Calculated properties

We ran SevenNet-l3i5 (machine-learned potential) on Li at the Ag position (Li_Ag) (next to 4 Br and 2 Cl) in Ag4Br3Cl [Pm-3m] (1 out of 16) and found that its ΔE_sub is -2.47 eV.